CaLa2Te4 (No. 10) was studied in r2SCAN+rVV10, where its centroid of the Ca-projected phonon DOS equals 153 cm-1, its centroid of the La-projected phonon DOS equals 102 cm-1 and its centroid of the Te-projected phonon DOS equals 91 cm-1.